DFT results

r2SCAN predicts that In on the Hg site (next to 4 Se) in orthorhombic ordered Cd$_{0.2}$Hg$_{0.8}$S$_{0.2}$Se$_{0.8}$ (#22) (1-in-12 replacement) has a unit cell dimension a of 6.142 angstrom, a unit-cell parameter b of 6.158 angstrom, a lattice parameter c of 30.63 angstrom, an average distance from the impurity site to the 4 nearest atoms of 2.625 angstrom and a ΔV$_{atom}$/V$_{atom}$ of 0.981 %.

PET-OMAD-S (machine-learned potential) gives a (010)-oriented surface of monoclinic Cs$_{2}$Se$_{4}$SrZn$_{2}$ (#12) (d$_{slab}$ = 8.4 Å) a surface formation energy of 0.4 J/m2.